First-principles data

Calculations on Nb2Rh2In (I4/mmm) with HISS (remark: doubtful: it relaxed to a cell whose proportions differ from the given one's by over 8%) yield a cell volume per atom of 16.7 Å³/atom.